PBEsol on HSE06 geometries run on hexagonal gallium mononitride, As–Fe defect pair (AsN–FeGa), charge +2, spin 5/2, about Cs symmetry, nucleus: Ga with 4 N at 1.91 to 1.98 Å, 2.78 Å from the atom with the most spin (remark: a state with opposed spins is lower; not HSE06's ground state; not a gapped ground state in this method; the sign means little, as η is near 1) finished: ⁶⁹Ga nuclear quadrupole coupling eQV_zz/h = -17.2 MHz
DD-PBE0 on HSE06 geometries run on β-gallium sesquioxide, Be–F defect pair (BeGa–FO), charge +1, spin 1/2, on the Ga site with 4 O at a mean 1.84 Å and the O site with 3 Ga at a mean 1.91 Å, about C1 symmetry, nucleus: Ga with 4 O at 1.83 to 1.87 Å, 3.25 Å from the atom with the most spin finished: ⁶⁹Ga nuclear quadrupole coupling eQV_zz/h = 20.4 MHz, Voronoi spin population of the atom = -0.002 electrons